[HISS] baddeleyite-type hafnium(IV) oxide, B_i defect, net spin 1 μB at charge +2 and 0 μB at charge +1, in a metastable form at charge +2 (remark: one charge is never the lowest (negative U)): mass-weighted displacement ΔQ between the charge states (+2/+1) = 2.72 amu^½ Å, largest displacement of an atom between the charge states (+2/+1) = 0.17 Å